First-principles data

* AlGa$_{3}$P$_{4}$ (space group I$\bar{4}$2m): DFT (r2SCAN) magnetic moment 0.00 μB per atom
* Fe$_{12}$Tc (space group R$\bar{3}$): DFT (r2SCAN) magnetic moment 2.40 μB per atom
* Ir$_{2}$B (space group P6$_{3}$/mmc): DFT (LDA) magnetic moment 0.00 μB per atom
* AlAg$_{2}$BS$_{4}$ (space group I$\bar{4}$): hybrid DFT (HSE06) magnetic moment 0.00 μB per atom